r2SCAN+D3(BJ) run on rhombohedral BiGeTe3 (No. 148), in the GeSbTe3 lattice (remark: without LO-TO splitting) finished: top zone-centre optical mode = 293 cm^-1
r2SCAN-L run on tetragonal Co2GaHf (No. 123), (001) plane strained biaxially by -3% finished: atomic volume = 13.1 A^3/atom
PET-OMat-S (machine-learned potential) run on VZn2Ga (P4/mmm) finished: atomic volume = 14.2 A^3/atom
PET-MAD-S 1.6 (machine-learned potential) run on tetragonal Ca2F6Mg (No. 139) finished: wavenumber of the lowest-lying optical phonon at the Brillouin zone centre (negative if imaginary) = -54.74 cm^-1
GW (G₀W₀@r2SCAN) run on Pb3Zn2STe4 (Cm) finished: calculated band gap E_g = 1.16 eV
optPBE-vdW run on trigonal AlGeO3 (No. 162) finished: reciprocal of the direction-averaged inverse hole effective mass = 0.670 mₑ, Voigt–Reuss–Hill shear modulus = 67.37 GPa, VRH-averaged elastic modulus E = 172.4 GPa, elastic constant C11 = 301.2 GPa, elastic constant C12 = 80.75 GPa
GFN1-xTB (tight binding) run on orthorhombic Be4OSe3 (No. 38) (remark: without LO-TO splitting) finished: top zone-centre optical mode = 693 cm^-1
DFT (PBEsol) run on bixbyite indium(III) oxide finished: wavenumber of the lowest-lying optical phonon at the Brillouin zone centre (negative if imaginary) = 94.66 cm^-1, birefringence Δn (n_e − n_o) = 0.000
HSE06 hybrid DFT run on tetragonal InZnZr2 (No. 139) finished: mean density of states in a window of roughly ±0.2 eV centred on E_F = 0.621 states/eV per atom, mean magnitude of the group velocity on the Fermi surface = 4.730 10⁵ m/s
r2SCAN meta-GGA run on tetragonal AuCdCuSiTe4 (No. 82) finished: a = 6.243 Å, lattice parameter c = 12.05 Å, calculated density = 6.444 g/cm³, avg. NN distance r_NN = 2.618 Å
HSE06 hybrid DFT run on Pt2CuZn (Pmm2) finished: calculated band gap E_g = 0.00 eV
LC-ωPBE run on cubic Ca2Ge (dicalcium germanide) (No. 225), (001) plane strained biaxially by +1.5% finished: calculated lowest direct band-gap energy E_dir = 5.035 eV
r2SCAN meta-GGA run on rhombohedral AgScTe2 (No. 160) (remark: doubtful: it includes the strain energy of another functional's geometry) finished: ΔE_f = -0.94 eV per atom
vdW-DF-C09 run on cubic GeRu2Zr (No. 225) finished: calculated band gap E_g = 0.00 eV
DFT (PBEsol) run on tetragonal LaPd4Zn2 (No. 139) finished: calculated band gap E_g = 0.00 eV
PET-MAD-S 1.6 (machine-learned potential) run on orthorhombic Ga2In3P5 (No. 44) finished: Voigt–Reuss–Hill shear modulus = 37.86 GPa, VRH-averaged elastic modulus E = 96.13 GPa, Poisson's ratio ν_H in the Hill approximation = 0.270, empirically predicted hardness H_V = 5.716 GPa, polycrystalline P-wave velocity = 5.146 km s⁻¹, shear sound speed (polycrystalline) = 2.890 km s⁻¹